First-principles data

cyclo[C(C(C)(CH3))CCC(CH)CHCH]* + O* → cyclo[C(C(C)(CH3))CCC(C)CHCH]* + OH* on Ru(0001) by rev-vdW-DF2 → stretched C-H bond length in the TS geometry (bond breaking) 1.50 Å, H–O distance in the transition state, forming bond 1.25 Å, transition-state imaginary-mode wavenumber with immobile slab atoms, sign dropped 1562 cm-1, q_ads(TS), net Bader charge -1.89 e, ZPE correction to the forward barrier -0.15 eV